Task: estimate the HSE06 at r²SCAN's lattice result for Si on Ga's site next to Zn on Ga's site in CuAu-I ordered InGaAs2 (P-4m2) (In and Ga in alternate (001) planes (the real alloy is mostly random), charge 0, Cs symmetry, local vibrational mode: the 3rd highest of 3).
Answer: harmonic vibrational frequency (64-site supercell, single k-point) 360 cm^-1

Q: What does rev-vdW-DF2 give for the reaction Ru(EtCp)2* → Ru(EtCp)* + (EtCp)* on Ru(0001) precovered with 7.5 CO per nm² (1.59 nm² cell) (remark: this method missed its lab check on clean surfaces' barriers; the clean surface's value is doubtful; DFT didn't follow the whole path)?
A: The transition-state energy relative to that on the clean surface, both referenced to the gas phase is -0.88 eV.